DFT results

With optB88-vdW//rev-vdW-DF2, we obtain for HI on Cl-precovered Ru(0001) (6.9 Cl/nm²) (A = 1.02 nm²) (remark: the same calculation in rev-vdW-DF2 missed its lab check on clean surfaces; an adsorbed state may be short-lived) an adsorption energy difference from the bare surface (positive if weaker) of 0.46 eV. With RPBE//rev-vdW-DF2, we obtain for H<sub>2</sub>O adsorbate on Rh(111) predosed with 1.3 hfac per square nanometre (1.57 nm² cell, hfac: hexafluoroacetylacetonate) (remark: the same calculation in rev-vdW-DF2 missed its lab check on clean surfaces; the clean surface's cell may differ in width) an adsorption energy difference from the bare surface (positive if weaker) of -0.42 eV. With r²SCAN+rVV10//rev-vdW-DF2, we obtain for Mo(N(CH3)2)4 adsorbed on Mo(321) precovered with 6.6 CO per nm² (1.67 nm² cell) (remark: the same calculation in rev-vdW-DF2 missed its lab check on clean surfaces; the layer rearranges into a higher form than its reference, and a lower one may exist; an adsorbed state may be short-lived) an adsorption energy difference from the bare surface (positive if weaker) of 1.81 eV.